DFT results

With PBEsol ΔSCF on r2SCAN+rVV10 geometries, we obtain for a surface Al atom (bonded to F and 3 N; 1.7 Å below the adsorbate-free surface's top heavy atom; one of 3 alike) beside intact adsorbed SiMe3(NMe2) on AlN(0001) slab with three F adatoms per four first-layer Al atoms (at a coverage of 1.00/nm²) (remark: its lab check passed, but had no case like this; the slab has an unscreened polarization field; the slab's own field lowers the top's lines by roughly 0.55 eV against the substrate's; a bond of the surface opens) an Al 2p3/2 BE shift from the substrate signal of -0.45 eV. Calculations on interstitial Be at the core of the 30° Shockley partial dislocation with As core atoms in BAs in F-43m, No. 216 (Burgers vector 1/6⟨112⟩, line along ⟨110⟩, glide plane (111), core structure: glide set, with its core atoms paired along the line, one defect per 13.5 Å of line) with DFT-r2SCAN yield a nearest-neighbor distance of Be at the dislocation core, charge state 0 of 2.00 Å, a q_Löwdin(Be) at the dislocation core, defect charge q = 0 of 1.49 e, a lowest-energy site to core center distance (q = 0) of 1.7 Å and an excess Voronoi volume, in the undecorated dislocation core, of the lowest-energy site for defect charge 0 of 3.6 %. Calculations on the Si_B–B_N complex in hexagonal BN (at the measured lattice, charge 0, spin 1/2, about Cs symmetry, nucleus: N with 3 B at 1.44 to 1.45 Å, 2.92 Å from the atom with the most spin, mean of 2 alike) with DFT-HSE06 yield an a_iso(¹⁴N) of 6.59 MHz, a dipolar hyperfine coupling T of ¹⁴N (A∥ = A_iso + 2T) of 1.79 MHz, a CQ(¹⁴N) of -0.10 MHz, a spin density integrated over the atom's Voronoi cell of 0.035 electrons, a net s-electron spin within the atom's projector augmented-wave sphere of 0.003 electrons and a l = 1 component of the spin population in the atom's PAW sphere of 0.021 electrons. With r2SCAN+rVV10, we obtain for polar orthorhombic (Pca21) HfO2 with Se on 6.25% of the anion sites (stress-free, Hf32O60Se4 cell, single domain, axis 1 the long one and 3 along the polarization as counted from fluorite) (remark: not checked against measurements) a C44 of 74 GPa, a C55 of 88 GPa and a C66 of 107 GPa. With rev-vdW-DF2, we obtain for the decomposition of *RhCl(CO)2 to *RhCl(CO) and *CO on NH-modified Rh(211) (NH coverage 7.5 nm⁻²) (surface cell area 1.07 nm²) (remark: this method missed its lab check on clean surfaces' barriers; the layer rearranges into a higher form than its reference, and a lower one may exist; an adsorbed state may be short-lived) an energy barrier for the surface reaction from the adsorbed initial state of 0.16 eV. With ωB97X-D3(BJ), we obtain for the gas-phase oxidative addition Ir(Me-amd)(CO) + H2 → IrH2(Me-amd)(CO) (Me-amd: N,N'-dimethylacetamidinate) a product H-H distance (bond broken in the reaction) of 1.63 Å, a MBO of the cleaved H–H bond in the product of 0.08, a distance between the newly bonded Ir and H atoms in the product of 1.56 Å and a q(Ir) (Hirshfeld, product) of 0.11 e. Calculations on a gain peak (mostly the O-H stretch of weakly hydrogen-bonded OH bonded to Ga and In) in the infrared difference spectrum (after less before, reacting groups only, field normal to the surface, 20 cm-1 line width) of the step O-H* + SiH3(NiPr2) → O-SiH3* + HNiPr2 on amorphous InGaZnO4 with 6.9 OH per nm² (1.2 nm² cell) with r2SCAN+rVV10 (remark: not checked against measurements; one small patch, and a learned potential made the glass; the product may have lower forms) yield a gain in integrated IR intensity per cell, taken as that of one line of matching height of 44 km/mol. Calculations on the gas-phase dissociative ionization e⁻ + Y(iPr-fmd)3 → Y(iPr-fmd)2⁺ + iPr-fmd + 2 e⁻ (iPr-fmd: N,N'-diisopropylformamidinato) with B2GP-PLYP-D3(BJ)//ωB97X-D3(BJ) (remark: not checked against measurements) yield a reaction threshold energy from thermochemistry at 0 K of 9.46 eV. With ωB97X-D3(BJ), we obtain for the transition state of the gas-phase ligand exchange MoF5 + BCl3 → MoClF4 + BCl2F (doublet path) an interatomic distance R(B-F) of the incipient bond of 2.18 Å and a Mayer bond index for the forming B-F bond of 0.18. With HSE06-D3//r2SCAN+rVV10, we obtain for C2H6 adsorbed on the hydroxylated (110) surface of rutile SnO2 carrying 4.7 terminal and 4.7 bridging OH per nm² (molecularly adsorbed at 0.78 per nm²) (remark: not checked against measurements; depends on the slab's thickness) an E_slab+ads − E_slab − E_ads,free of -0.27 eV. With DFT-r2SCAN, we obtain for S migration by the interstitial mechanism in Mo2C in Pbcn (at rest S takes a site of C and pushes that atom out) (remark: not checked against measurements; the lowest interstitial has a host atom off its site, which may take a high barrier to reach; in the undisturbed crystal it would dissolve less, bind to vacancies more strongly and perhaps move faster; reaching this path from the most stable site may cost more) an activation energy for migration along [001] neglecting zero-point energy of 1.19 eV and an Em along [001] (with ZPE) of 1.17 eV. With HSE06 on r2SCAN geometries, we obtain for R3m InGaZnO4 with 25% of the Zn atoms replaced by Nb (3.1×10²¹ cm⁻³) (periodically doped crystal, Ga and Zn segregated by layer, neutral dopants, cell held at the pristine r2SCAN size and shape, no spin-orbit interaction) (remark: not checked against measurements; unreliable, as the coarse k-mesh may polarize the carriers falsely) a CBM spin splitting (minority − majority) of 0.094 eV. Calculations on the Co_Zn defect in MgZnSe2 (magnesium zinc selenide) in P-4m2, No. 115 (chemically ordered alloy) with r2SCAN+rVV10 yield a shortest Co–Se bond length, q = +1 of 2.38 Å, an off-center displacement of Co (charge state +1) of 0.01 Å, a shortest Co–Se bond length, q = 0 of 2.44 Å, an off-center displacement of Co (charge state 0) of 0.01 Å, a shortest Co–Se bond length, q = -1 of 2.42 Å and an off-center displacement of Co (charge state -1) of 0.13 Å. With HSE06 + transition-state theory with r2SCAN prefactors, we obtain for H interstitial in an amorphous In-W mixed oxide (In:W = 14:1 by moles of metal) (remark: a learned potential made the glass; the activation energy is too high, to judge by measurements on In-Ga-Zn oxides) a standard deviation over samples of the activation energy of the defect's diffusivity at charge +1, 100 to 400 °C of 0.19 eV. Calculations on a shorted capacitor of polar (Pca21) Hf0.5Zr0.5O2 (111) between Pt(111) electrodes (6 cation planes thick, ordered alloy, fcc Pt strained to fit the film, abrupt single-domain model, polarization counted from cubic fluorite, with Al in place of all the outermost cations and 1/2 O removed for each outermost cation at its top interface, polarized away from the top interface) with TASK on r2SCAN+rVV10 geometries (remark: not checked against measurements; an electrode reconstructed) yield a normal component of the electric field within the film (negative if directed against the polarisation) of -0.8 MV/cm. With HSE06 (relaxed in HSE06), we obtain for H at an interstitial site in amorphous In-Al-Zn oxide (In:Al:Zn = 3:1:2 at. ratio) (remark: a learned potential made the glass; not checked against measurements; the RPA puts such levels lower in energy; some of its traps are shallow in r2SCAN, and may ionise in a larger cell) a standard deviation over samples of the +1/-1 transition level, between each charge's most stable site of 0.09 eV.